Relaxed structures from a DFT study of Cl on C's site at the Si core of the basal 30° Shockley partial in SiC (P63mc)

They can include metastable forms and reference structures, such as a clean host or a free molecule. Learned potentials proposed many of the starting structures, and made any amorphous part.

The defect in the dipole's cell (C447ClSi448, charge +1), relaxed in r2SCAN:
896
Lattice="19.1785 -20.1684 -0.681 18.2296 20.1684 0.7312 0 0 12.3107" pbc="T T T"
Si 11.868 0.266 0.047
Si 17.142 0.312 0.033
Si 20.815 -2.201 0.135
C 15.394 -0.329 0.089
C 17.272 -17.957 0.188
Si 20.838 -17.332 0.192
C 20.891 -15.442 0.246
C 20.897 -5.353 0.243
Si 19.105 -4.728 0.23
C 19.051 -2.833 0.16
C 24.43 -2.803 0.189
Si 15.49 -2.217 0.194
Si 26.208 -2.156 0.205
C 15.564 -15.431 0.283
Si 19.119 -14.809 0.254
C 19.146 -12.913 0.287
C 24.503 -12.927 0.313
Si 15.597 -12.285 0.318
Si 20.93 -12.29 0.289
C 15.596 -10.4 0.322
C 20.935 -10.398 0.301
Si 17.376 -9.769 0.3
Si 22.716 -9.764 0.323
C 17.364 -7.877 0.283
C 22.707 -7.862 0.317
Si 15.586 -7.255 0.298
Si 20.92 -7.245 0.284
C 15.563 -5.372 0.272
Si 13.783 -4.752 0.311
Si 24.472 -4.702 0.28
C 13.741 -2.861 0.276
Si 10.249 -2.315 0.337
C 13.808 -12.902 0.357
C 10.256 -10.405 0.425
C 26.289 -10.405 0.384
Si 12.04 -9.767 0.372
C 12.031 -7.89 0.355
Si 10.253 -7.278 0.417
Si 26.285 -7.217 0.393
C 10.249 -5.41 0.421
C 26.28 -5.303 0.36
Si 28.071 -9.771 0.451
C 28.067 -7.858 0.477
Si 8.478 -4.781 0.496
Si 29.897 -4.71 0.544
C 8.486 -2.905 0.535
C 31.674 -5.355 0.597
C 29.942 -2.81 0.604
Si 8.667 0.249 0.592
C 3.22 -2.844 0.665
Si 4.998 -2.22 0.65
Si 31.764 -2.21 0.688
C 5.074 -0.327 0.748
C 31.896 -0.317 0.833
Si 3.327 0.313 0.776
Si 35.426 0.32 0.834
Si 30.163 0.29 0.907
C 3.428 2.203 0.872
Si 7.051 2.788 0.937
C 8.848 2.115 0.989
C 30.229 2.202 1.024
Si 33.742 2.846 0.954
C 7.091 4.685 0.995
Si 5.305 5.338 0.963
Si 7.113 7.859 1.04
Si 28.453 2.518 1.138
Cl 28.486 4.813 1.141
Si 10.697 5.296 1.122
Si 32.037 5.373 1.061
C 10.689 7.211 1.124
C 26.682 7.311 1.24
Si 12.471 7.851 1.207
Si 28.491 7.893 1.162
C 12.464 9.752 1.217
Si 24.918 10.409 1.229
C 24.926 12.284 1.224
Si 12.473 12.918 1.249
C 24.992 2.25 1.322
C 12.496 4.683 1.26
C 23.162 4.752 1.332
Si 16.071 5.35 1.33
Si 21.381 5.373 1.349
Si 26.354 5.523 1.277
C 16.049 7.245 1.285
C 21.376 7.265 1.314
Si 17.822 7.877 1.307
Si 23.139 7.903 1.289
C 17.816 9.765 1.294
C 23.145 9.779 1.269
Si 14.247 10.388 1.263
Si 19.592 10.401 1.294
C 14.253 12.288 1.283
C 19.602 12.293 1.301
Si 17.826 12.915 1.309
Si 23.155 12.913 1.271
C 17.853 14.804 1.339
C 23.173 14.793 1.301
Si 16.082 15.435 1.339
Si 21.409 15.433 1.337
Si 25.06 0.344 1.445
C 14.339 2.19 1.424
C 19.702 2.216 1.432
Si 12.522 2.786 1.355
Si 17.912 2.837 1.43
Si 23.206 2.862 1.379
C 17.86 4.726 1.362
C 16.134 17.33 1.399
Si 17.924 17.963 1.416
C 23.337 -0.3 1.531
Si 19.802 0.32 1.538
C 18.005 19.858 1.494
C 18.057 -0.321 1.577
Si 14.45 0.299 1.602
C 19.934 -17.959 1.717
Si 18.172 -17.329 1.734
C 16.393 -2.845 1.733
C 21.727 -2.824 1.697
Si 18.148 -2.21 1.687
Si 23.496 -2.189 1.693
C 12.662 -0.351 1.695
C 18.224 -15.439 1.79
Si 16.462 -14.803 1.816
Si 21.797 -14.815 1.794
C 21.822 -12.916 1.826
Si 18.26 -12.288 1.831
Si 23.609 -12.295 1.849
C 18.263 -10.4 1.838
Si 20.043 -9.767 1.837
C 14.696 -7.876 1.845
C 20.032 -7.871 1.824
Si 18.25 -7.251 1.816
C 18.226 -5.363 1.781
C 23.581 -5.337 1.82
Si 16.442 -4.737 1.793
Si 21.78 -4.721 1.777
C 27.205 -2.73 1.822
Si 12.828 -2.232 1.808
C 16.477 -12.911 1.85
Si 12.953 -12.254 1.908
C 12.931 -10.389 1.904
C 23.611 -10.397 1.868
Si 14.712 -9.763 1.864
Si 25.395 -9.763 1.914
C 25.388 -7.85 1.921
Si 12.915 -7.261 1.882
Si 23.598 -7.234 1.861
C 12.894 -5.377 1.866
Si 11.114 -4.754 1.943
Si 27.19 -4.667 1.906
Si 9.362 -9.768 1.974
C 9.361 -7.897 1.96
Si 7.587 -7.271 2.023
Si 28.966 -7.23 2.035
C 7.597 -5.399 2.045
C 11.067 -2.83 1.951
C 28.976 -5.323 2.052
Si 5.837 -4.747 2.106
Si 7.665 -2.256 2.117
Si 29.053 -2.186 2.148
Si 32.584 -4.73 2.161
C 5.876 -2.855 2.163
C 32.636 -2.833 2.229
Si 2.348 -2.208 2.215
C 7.827 -0.366 2.195
Si 34.436 -2.205 2.265
C 2.421 -0.314 2.292
Si 0.67 0.319 2.314
Si 6.026 0.288 2.277
C 34.525 -0.308 2.363
Si 32.771 0.323 2.401
Si 27.625 0.493 2.389
C 6.127 2.175 2.444
Si 4.346 2.82 2.428
C 29.275 -0.315 2.457
C 32.848 2.217 2.492
C 4.398 4.713 2.485
Si 9.78 2.727 2.62
Si 31.102 2.847 2.57
C 9.791 4.645 2.626
C 31.14 4.745 2.619
Si 8.001 5.309 2.559
C 8.008 7.221 2.584
C 27.601 2.339 2.746
C 29.384 7.31 2.717
Si 9.792 7.848 2.653
C 9.787 9.753 2.68
Si 11.569 10.389 2.746
Si 25.826 2.898 2.842
C 25.784 4.779 2.84
Si 13.392 5.329 2.801
C 13.373 7.23 2.761
C 24.031 7.284 2.831
Si 15.151 7.865 2.812
Si 25.795 7.931 2.804
C 15.143 9.758 2.808
C 20.482 9.771 2.832
C 25.81 9.788 2.763
Si 16.923 10.394 2.831
Si 22.255 10.407 2.813
C 11.57 12.297 2.773
C 16.932 12.29 2.843
C 22.266 12.293 2.813
Si 15.152 12.912 2.831
Si 20.492 12.917 2.84
C 11.607 2.136 2.897
C 22.35 2.229 2.937
C 15.188 4.713 2.87
C 20.516 4.736 2.901
Si 18.734 5.361 2.895
Si 23.997 5.399 2.874
C 18.715 7.255 2.853
Si 20.484 7.887 2.851
C 15.179 14.804 2.862
C 20.516 14.802 2.87
Si 18.749 15.436 2.888
C 18.796 17.329 2.945
C 26.038 -0.263 2.997
C 17.035 2.206 2.978
Si 15.236 2.824 2.952
Si 20.567 2.847 2.958
Si 29.531 5.516 2.984
C 15.402 -0.334 3.133
C 20.695 -0.312 3.096
Si 17.147 0.311 3.091
Si 22.438 0.331 3.053
C 19.048 -2.834 3.241
Si 20.811 -2.201 3.216
C 17.275 -17.958 3.265
Si 20.841 -17.333 3.268
C 20.895 -15.442 3.323
Si 19.123 -14.809 3.332
C 15.563 -5.374 3.346
C 20.895 -5.354 3.322
Si 19.104 -4.729 3.309
C 13.742 -2.865 3.333
C 24.443 -2.794 3.265
Si 15.491 -2.221 3.259
Si 26.229 -2.14 3.289
Si 11.791 0.256 3.296
C 15.569 -15.436 3.357
C 13.815 -12.899 3.438
C 19.146 -12.913 3.364
C 24.502 -12.924 3.39
Si 15.6 -12.282 3.398
Si 20.931 -12.29 3.366
C 15.596 -10.4 3.397
C 20.935 -10.398 3.379
Si 17.375 -9.769 3.377
Si 22.716 -9.765 3.401
C 12.033 -7.889 3.432
C 17.364 -7.877 3.359
C 22.706 -7.863 3.396
Si 15.585 -7.257 3.375
Si 20.919 -7.245 3.362
C 26.281 -5.304 3.437
Si 13.784 -4.755 3.384
Si 24.476 -4.697 3.358
C 10.254 -10.378 3.506
C 26.289 -10.405 3.462
Si 12.041 -9.766 3.453
Si 28.071 -9.771 3.529
Si 10.253 -7.28 3.484
Si 26.285 -7.217 3.47
C 10.248 -5.413 3.491
C 28.067 -7.858 3.555
Si 8.476 -4.787 3.585
Si 29.896 -4.711 3.628
C 8.474 -2.915 3.646
Si 10.229 -2.313 3.598
C 31.673 -5.356 3.676
C 3.22 -2.843 3.737
C 29.938 -2.814 3.697
Si 5 -2.219 3.719
Si 31.752 -2.196 3.774
C 5.084 -0.326 3.791
Si 3.331 0.313 3.833
Si 8.594 0.264 3.841
C 31.863 -0.298 3.93
Si 35.428 0.32 3.914
C 3.431 2.202 3.946
Si 30.109 0.34 4.009
Si 7.037 2.803 4.022
Si 33.749 2.842 4.036
Si 5.302 5.343 4.041
C 8.813 2.139 4.086
C 30.206 2.237 4.108
C 7.084 4.695 4.074
Si 7.112 7.859 4.117
C 10.218 -0.505 4.16
Si 10.698 5.296 4.197
Si 32.052 5.38 4.165
C 10.69 7.211 4.2
Si 28.48 2.913 4.253
C 12.501 4.688 4.331
C 28.472 4.794 4.278
Si 26.697 5.425 4.345
C 26.705 7.301 4.315
Si 12.471 7.851 4.284
Si 28.477 7.933 4.272
C 12.464 9.752 4.295
C 23.145 9.78 4.347
Si 14.247 10.388 4.34
Si 24.918 10.411 4.312
C 24.927 12.287 4.301
Si 12.472 12.917 4.327
Si 23.155 12.914 4.347
C 24.988 2.257 4.402
Si 12.535 2.796 4.426
C 17.857 4.725 4.441
C 23.159 4.751 4.421
Si 16.069 5.348 4.408
Si 21.382 5.375 4.432
C 16.048 7.245 4.364
C 21.375 7.266 4.393
Si 17.821 7.877 4.385
Si 23.139 7.904 4.373
C 17.815 9.765 4.372
Si 19.592 10.401 4.373
C 14.253 12.288 4.36
C 19.602 12.293 4.379
Si 17.826 12.915 4.387
C 17.853 14.804 4.418
C 23.173 14.795 4.374
Si 16.082 15.436 4.417
Si 21.409 15.434 4.412
Si 25.101 0.36 4.512
C 14.356 2.191 4.496
C 19.699 2.215 4.512
Si 17.909 2.835 4.509
Si 23.209 2.861 4.458
C 16.135 17.332 4.477
Si 17.925 17.963 4.494
C 23.356 -0.292 4.592
Si 19.792 0.318 4.618
C 18.006 19.858 4.573
C 18.039 -0.32 4.658
Si 14.536 0.298 4.664
C 19.939 -17.961 4.794
Si 18.175 -17.33 4.813
C 16.382 -2.841 4.812
C 21.731 -2.821 4.772
Si 18.141 -2.209 4.766
Si 23.501 -2.18 4.766
C 12.847 -0.366 4.751
C 18.228 -15.44 4.865
Si 16.466 -14.804 4.899
Si 21.796 -14.811 4.872
C 16.479 -12.91 4.927
C 21.821 -12.914 4.903
Si 18.261 -12.288 4.909
Si 23.609 -12.294 4.927
C 18.263 -10.4 4.915
C 23.612 -10.397 4.946
Si 14.712 -9.772 4.943
Si 20.042 -9.767 4.915
C 14.706 -7.891 4.923
C 20.031 -7.871 4.902
Si 18.248 -7.251 4.894
Si 23.598 -7.233 4.938
C 12.928 -5.415 4.944
C 18.222 -5.363 4.859
C 23.582 -5.337 4.896
Si 16.437 -4.736 4.871
Si 21.783 -4.719 4.853
C 27.196 -2.736 4.901
Si 12.873 -2.259 4.881
Si 12.933 -12.269 4.993
C 12.93 -10.393 4.982
Si 25.395 -9.762 4.991
C 9.362 -7.882 5.038
C 25.389 -7.849 4.998
Si 12.932 -7.28 4.96
Si 11.154 -4.833 5.017
Si 27.188 -4.666 4.985
C 11.167 -3.006 5.02
Si 9.36 -9.756 5.055
Si 7.585 -7.27 5.102
Si 28.965 -7.231 5.113
C 7.589 -5.401 5.126
C 28.973 -5.326 5.131
Si 5.827 -4.752 5.184
Si 32.584 -4.728 5.237
C 5.843 -2.868 5.243
Si 7.602 -2.248 5.199
Si 29.022 -2.157 5.224
C 32.639 -2.831 5.303
Si 2.356 -2.208 5.293
Si 34.437 -2.204 5.342
C 7.615 -0.356 5.295
C 2.441 -0.313 5.369
C 34.53 -0.308 5.438
Si 0.679 0.317 5.391
Si 5.93 0.304 5.368
C 29.16 -0.267 5.513
Si 32.779 0.328 5.47
C 6.103 2.189 5.524
Si 4.336 2.832 5.508
C 32.853 2.22 5.569
Si 31.106 2.862 5.646
C 4.392 4.721 5.564
Si 8.003 5.31 5.636
Si 9.799 2.74 5.687
C 9.797 4.652 5.702
C 31.133 4.754 5.684
C 8.009 7.221 5.662
Si 9.793 7.847 5.731
C 27.587 2.369 5.786
Si 29.382 5.425 5.803
C 13.372 7.228 5.84
C 29.379 7.301 5.777
C 9.787 9.753 5.758
C 25.813 9.784 5.838
Si 11.569 10.389 5.824
C 10.244 -0.514 5.899
Si 25.834 2.928 5.909
C 25.816 4.8 5.89
Si 13.389 5.325 5.882
Si 24.041 5.403 5.937
C 18.715 7.255 5.931
C 24.036 7.286 5.904
Si 15.15 7.865 5.89
Si 20.484 7.887 5.929
Si 25.808 7.912 5.866
C 15.142 9.757 5.886
C 20.482 9.772 5.91
Si 16.922 10.394 5.908
Si 22.256 10.408 5.891
C 11.569 12.297 5.851
C 16.931 12.29 5.921
C 22.266 12.294 5.89
Si 15.152 12.913 5.909
Si 20.493 12.918 5.918
C 15.18 14.805 5.94
C 20.518 14.803 5.948
C 11.637 2.155 5.957
C 22.353 2.227 6.015
Si 15.232 2.823 6.033
Si 20.569 2.846 6.036
C 15.185 4.712 5.951
C 20.516 4.735 5.979
Si 18.735 5.361 5.972
Si 18.75 15.437 5.966
C 18.799 17.331 6.023
C 25.944 -0.288 6.05
Si 22.451 0.332 6.121
Si 27.588 0.546 6.145
C 17.032 2.206 6.06
C 15.394 -0.329 6.244
C 20.704 -0.313 6.17
Si 11.868 0.266 6.202
Si 17.142 0.311 6.189
C 17.276 -17.958 6.343
Si 20.84 -17.332 6.348
C 19.05 -2.833 6.315
C 24.43 -2.802 6.344
Si 15.49 -2.217 6.349
Si 20.814 -2.201 6.291
C 15.571 -15.433 6.429
C 20.895 -15.442 6.4
Si 19.124 -14.809 6.41
C 19.148 -12.913 6.441
Si 20.932 -12.289 6.444
C 17.363 -7.877 6.439
Si 20.92 -7.244 6.439
C 15.563 -5.373 6.427
C 20.896 -5.353 6.399
Si 19.105 -4.728 6.385
Si 24.472 -4.7 6.436
C 13.741 -2.861 6.431
Si 26.206 -2.144 6.356
C 13.814 -12.907 6.513
C 24.503 -12.927 6.468
Si 15.594 -12.286 6.476
C 15.596 -10.401 6.477
C 20.935 -10.397 6.456
C 26.289 -10.405 6.54
Si 12.038 -9.766 6.529
Si 17.374 -9.77 6.455
Si 22.717 -9.763 6.478
C 12.033 -7.887 6.51
C 22.707 -7.862 6.473
Si 15.585 -7.257 6.453
Si 26.285 -7.216 6.548
C 26.28 -5.302 6.516
Si 13.783 -4.752 6.466
Si 10.249 -2.315 6.492
C 10.254 -10.377 6.578
Si 28.071 -9.771 6.607
C 28.066 -7.858 6.633
Si 10.253 -7.277 6.571
C 10.249 -5.409 6.576
Si 8.478 -4.779 6.651
Si 29.896 -4.704 6.699
C 8.486 -2.904 6.691
Si 8.667 0.249 6.747
C 31.673 -5.353 6.752
C 3.22 -2.844 6.821
C 29.94 -2.805 6.759
Si 4.998 -2.219 6.806
Si 31.756 -2.196 6.844
C 5.075 -0.327 6.903
Si 3.327 0.313 6.931
C 31.882 -0.3 6.989
Si 35.426 0.32 6.991
C 3.429 2.203 7.027
Si 30.145 0.34 7.064
C 8.848 2.115 7.145
Si 7.051 2.788 7.093
Si 33.748 2.846 7.114
Si 5.306 5.338 7.118
C 30.202 2.237 7.176
C 7.092 4.685 7.151
Si 32.04 5.365 7.213
Si 7.113 7.859 7.195
Si 28.487 2.973 7.301
C 28.496 4.83 7.326
Si 10.697 5.296 7.278
C 10.689 7.211 7.28
Si 28.484 7.922 7.324
C 12.496 4.683 7.415
Si 26.714 5.425 7.409
C 16.048 7.245 7.441
C 26.707 7.302 7.391
Si 12.471 7.851 7.362
Si 23.145 7.901 7.445
C 12.464 9.752 7.372
C 17.815 9.765 7.45
C 23.145 9.779 7.424
Si 14.247 10.388 7.418
Si 24.92 10.406 7.385
C 14.253 12.289 7.438
C 24.927 12.284 7.379
Si 12.472 12.919 7.404
Si 23.155 12.913 7.426
C 24.994 2.253 7.477
Si 12.522 2.786 7.51
Si 23.216 2.864 7.533
C 17.858 4.725 7.518
C 23.172 4.752 7.484
Si 16.07 5.35 7.486
Si 21.393 5.373 7.503
C 21.378 7.265 7.469
Si 17.821 7.877 7.462
Si 19.592 10.401 7.45
C 19.602 12.293 7.456
Si 17.826 12.915 7.464
C 17.853 14.804 7.495
C 23.173 14.794 7.456
Si 16.082 15.436 7.494
Si 21.409 15.433 7.493
Si 25.071 0.351 7.598
C 14.339 2.19 7.58
C 19.701 2.214 7.588
Si 17.911 2.837 7.586
C 16.134 17.332 7.554
Si 17.924 17.963 7.571
C 18.006 19.858 7.648
C 18.057 -0.322 7.733
C 23.341 -0.299 7.687
Si 19.803 0.319 7.694
Si 18.148 -2.21 7.843
Si 23.498 -2.185 7.848
Si 14.45 0.299 7.757
C 19.936 -17.96 7.872
Si 18.175 -17.328 7.891
C 18.228 -15.439 7.94
Si 21.797 -14.815 7.95
C 18.226 -5.363 7.936
Si 16.442 -4.737 7.947
Si 21.781 -4.719 7.932
C 16.393 -2.845 7.888
C 21.728 -2.823 7.853
C 12.662 -0.351 7.85
Si 16.464 -14.805 7.97
C 16.482 -12.91 8.001
C 21.822 -12.916 7.981
Si 18.261 -12.288 7.984
Si 23.609 -12.294 8.005
C 18.265 -10.399 7.992
C 23.611 -10.397 8.024
Si 14.709 -9.765 8.019
Si 20.043 -9.767 7.992
C 14.696 -7.876 8
C 20.032 -7.871 7.979
Si 12.916 -7.259 8.036
Si 18.251 -7.25 7.971
Si 23.598 -7.233 8.017
C 12.894 -5.375 8.022
C 23.581 -5.336 7.976
C 27.206 -2.723 7.974
Si 12.828 -2.232 7.963
Si 12.933 -12.268 8.063
C 12.931 -10.391 8.057
Si 9.359 -9.759 8.124
Si 25.395 -9.762 8.069
C 9.36 -7.889 8.115
C 25.388 -7.849 8.076
Si 11.114 -4.753 8.099
Si 27.191 -4.66 8.06
C 11.066 -2.83 8.106
Si 7.587 -7.268 8.177
Si 28.965 -7.229 8.189
C 7.596 -5.396 8.201
C 28.975 -5.321 8.206
Si 5.837 -4.746 8.261
Si 32.582 -4.726 8.314
C 5.876 -2.854 8.319
Si 7.665 -2.256 8.273
Si 29.052 -2.166 8.298
C 32.634 -2.828 8.381
Si 2.349 -2.208 8.37
Si 34.435 -2.204 8.42
C 7.827 -0.366 8.351
C 2.422 -0.314 8.447
Si 6.026 0.288 8.432
C 34.526 -0.31 8.518
Si 0.671 0.319 8.469
Si 27.635 0.542 8.498
C 29.275 -0.297 8.608
Si 32.77 0.326 8.555
C 6.127 2.175 8.599
C 32.855 2.212 8.647
Si 4.346 2.82 8.584
C 4.398 4.713 8.641
Si 31.11 2.858 8.703
C 31.151 4.73 8.731
Si 8.001 5.309 8.714
C 8.008 7.221 8.74
Si 9.78 2.727 8.775
C 9.791 4.645 8.781
C 29.375 7.315 8.844
Si 9.792 7.848 8.808
C 9.787 9.754 8.835
C 27.617 2.36 8.851
Si 29.41 5.437 8.86
C 13.373 7.23 8.917
Si 25.811 7.909 8.933
C 25.813 9.782 8.915
Si 11.569 10.39 8.901
C 11.569 12.298 8.928
Si 25.852 2.921 8.984
C 15.187 4.713 9.025
C 25.816 4.795 8.957
Si 13.392 5.329 8.956
Si 18.735 5.361 9.048
Si 24.045 5.4 9
C 18.716 7.255 9.008
C 24.038 7.285 8.98
Si 15.15 7.865 8.968
Si 20.485 7.887 9.003
C 15.142 9.758 8.963
C 20.482 9.772 8.987
Si 16.922 10.394 8.986
Si 22.256 10.407 8.966
C 16.931 12.291 8.999
C 22.266 12.293 8.968
Si 15.152 12.913 8.986
Si 20.493 12.917 8.996
C 15.179 14.806 9.017
C 20.516 14.802 9.026
Si 18.749 15.436 9.043
C 11.606 2.136 9.053
C 17.035 2.206 9.134
C 22.35 2.228 9.089
Si 15.236 2.824 9.107
Si 20.568 2.846 9.111
C 20.518 4.735 9.052
C 18.796 17.329 9.1
C 26.055 -0.249 9.154
Si 17.147 0.31 9.246
Si 22.442 0.332 9.205
C 15.402 -0.334 9.288
C 20.698 -0.312 9.252
C 17.277 -17.958 9.42
Si 20.84 -17.333 9.424
C 19.049 -2.833 9.396
C 24.447 -2.789 9.42
Si 15.491 -2.221 9.414
Si 20.812 -2.201 9.371
Si 26.235 -2.124 9.439
C 15.568 -15.431 9.498
C 20.893 -15.442 9.479
Si 19.12 -14.81 9.487
C 19.146 -12.913 9.52
C 24.501 -12.924 9.546
Si 15.605 -12.278 9.547
Si 20.93 -12.29 9.521
C 20.935 -10.398 9.534
Si 17.377 -9.766 9.531
C 17.366 -7.875 9.515
Si 15.587 -7.255 9.529
Si 20.919 -7.245 9.517
C 15.564 -5.372 9.501
C 20.896 -5.353 9.478
Si 13.784 -4.754 9.539
Si 19.104 -4.728 9.464
Si 24.478 -4.694 9.512
C 13.742 -2.865 9.488
Si 11.791 0.256 9.451
C 13.83 -12.889 9.589
C 15.601 -10.393 9.551
C 26.289 -10.404 9.617
Si 12.042 -9.762 9.6
Si 22.716 -9.764 9.556
C 12.034 -7.885 9.586
C 22.706 -7.863 9.551
Si 10.253 -7.28 9.64
Si 26.285 -7.215 9.624
C 10.247 -5.413 9.647
C 26.282 -5.302 9.591
C 10.253 -10.368 9.655
Si 28.071 -9.771 9.684
C 28.067 -7.858 9.71
Si 8.475 -4.786 9.74
C 31.673 -5.355 9.829
Si 29.895 -4.708 9.78
C 8.474 -2.915 9.802
C 29.938 -2.811 9.846
Si 10.228 -2.314 9.753
C 3.22 -2.844 9.892
Si 4.999 -2.219 9.875
Si 31.752 -2.195 9.927
C 5.084 -0.326 9.947
Si 3.331 0.313 9.988
Si 8.594 0.264 9.996
C 31.865 -0.3 10.085
Si 35.429 0.321 10.067
C 3.43 2.202 10.102
Si 30.113 0.347 10.151
C 8.813 2.139 10.241
Si 7.037 2.803 10.178
Si 33.749 2.847 10.184
C 7.083 4.695 10.23
Si 5.302 5.343 10.197
C 10.218 -0.505 10.316
C 30.209 2.239 10.259
Si 32.019 5.383 10.272
Si 7.112 7.859 10.273
Si 28.477 2.921 10.361
C 28.437 4.77 10.357
Si 10.698 5.296 10.352
C 10.69 7.211 10.356
Si 12.471 7.851 10.439
Si 28.482 7.943 10.382
C 12.464 9.752 10.45
C 24.989 2.262 10.547
C 12.501 4.688 10.486
Si 26.705 5.419 10.47
C 16.048 7.245 10.518
C 21.376 7.266 10.545
C 26.709 7.299 10.47
Si 17.822 7.876 10.54
Si 23.141 7.904 10.515
C 17.815 9.765 10.527
C 23.146 9.78 10.5
Si 14.247 10.388 10.496
Si 19.592 10.401 10.527
Si 24.92 10.41 10.457
C 14.253 12.289 10.516
C 19.602 12.293 10.534
C 24.928 12.287 10.455
Si 12.472 12.918 10.481
Si 17.826 12.915 10.542
Si 23.155 12.914 10.501
C 23.173 14.794 10.529
Si 12.535 2.796 10.582
Si 23.211 2.863 10.603
C 17.858 4.725 10.595
C 23.165 4.752 10.552
Si 16.07 5.348 10.563
Si 21.386 5.375 10.576
C 17.853 14.803 10.573
Si 16.082 15.435 10.571
Si 21.409 15.433 10.568
C 16.135 17.33 10.631
Si 17.925 17.963 10.649
C 23.363 -0.291 10.749
Si 25.108 0.367 10.655
C 14.356 2.191 10.652
C 19.7 2.215 10.666
Si 17.909 2.835 10.664
C 18.007 19.858 10.727
C 18.039 -0.32 10.813
Si 14.535 0.298 10.819
Si 19.793 0.319 10.772
C 21.733 -2.82 10.928
Si 18.141 -2.209 10.921
Si 23.503 -2.179 10.919
C 12.847 -0.366 10.907
C 19.937 -17.96 10.951
Si 18.173 -17.329 10.967
C 18.221 -15.439 11.022
Si 16.452 -14.804 11.044
Si 21.794 -14.811 11.028
Si 18.249 -7.25 11.049
C 18.222 -5.362 11.014
Si 16.437 -4.735 11.026
Si 21.783 -4.718 11.008
C 16.382 -2.841 10.967
Si 12.873 -2.259 11.037
C 16.477 -12.909 11.082
C 21.82 -12.914 11.059
Si 18.259 -12.289 11.064
Si 23.609 -12.295 11.083
Si 12.956 -12.239 11.132
C 12.937 -10.376 11.136
C 18.263 -10.4 11.07
C 23.611 -10.397 11.102
Si 14.72 -9.764 11.095
Si 20.043 -9.767 11.07
Si 25.395 -9.762 11.147
C 14.709 -7.885 11.078
C 20.031 -7.871 11.057
Si 12.933 -7.281 11.114
Si 23.598 -7.233 11.093
C 12.928 -5.416 11.1
C 23.582 -5.336 11.05
Si 27.188 -4.666 11.138
C 27.197 -2.735 11.057
Si 9.364 -9.763 11.206
C 9.364 -7.888 11.197
C 25.389 -7.849 11.153
Si 11.154 -4.834 11.173
C 11.167 -3.006 11.176
Si 7.586 -7.272 11.257
Si 28.965 -7.231 11.267
C 7.589 -5.403 11.281
C 28.973 -5.325 11.285
Si 5.827 -4.753 11.339
Si 29.706 5.606 11.349
Si 32.585 -4.731 11.39
C 5.843 -2.868 11.398
Si 2.355 -2.208 11.448
Si 7.602 -2.248 11.354
Si 29.026 -2.169 11.374
C 32.641 -2.836 11.455
Si 34.44 -2.207 11.496
C 7.615 -0.357 11.451
C 2.44 -0.313 11.524
Si 0.678 0.318 11.546
Si 5.929 0.304 11.523
C 34.536 -0.313 11.592
Si 32.788 0.321 11.618
C 29.171 -0.28 11.666
C 6.102 2.189 11.68
C 32.86 2.206 11.721
Si 4.335 2.832 11.664
C 4.391 4.721 11.719
Si 9.799 2.74 11.843
Si 31.119 2.845 11.787
Si 8.003 5.31 11.791
C 8.009 7.221 11.817
C 27.568 2.349 11.889
C 9.797 4.652 11.858
C 31.205 4.704 11.852
C 29.394 7.322 11.907
Si 9.793 7.847 11.886
C 9.787 9.753 11.913
C 25.789 4.793 12.033
Si 13.39 5.325 12.037
C 13.372 7.228 11.995
Si 15.15 7.864 12.045
Si 25.799 7.927 11.992
C 15.142 9.757 12.041
C 25.812 9.789 11.992
Si 11.569 10.389 11.979
Si 22.256 10.407 12.044
C 11.569 12.297 12.006
C 22.267 12.294 12.045
C 10.244 -0.514 12.055
C 11.637 2.154 12.112
Si 25.816 2.916 12.056
C 15.186 4.712 12.106
C 20.519 4.736 12.129
Si 18.736 5.361 12.125
Si 24.001 5.406 12.073
C 18.716 7.255 12.085
C 24.031 7.288 12.056
Si 20.485 7.887 12.082
C 20.483 9.771 12.065
Si 16.923 10.393 12.063
C 16.932 12.289 12.076
Si 15.153 12.912 12.064
Si 20.493 12.917 12.073
C 15.18 14.803 12.095
C 20.518 14.803 12.103
Si 18.75 15.437 12.121
C 25.947 -0.291 12.219
C 17.033 2.206 12.215
C 22.355 2.229 12.167
Si 15.232 2.823 12.188
Si 20.57 2.846 12.189
C 18.799 17.331 12.178
C 20.704 -0.312 12.324
Si 22.451 0.332 12.273
Si 27.595 0.51 12.262
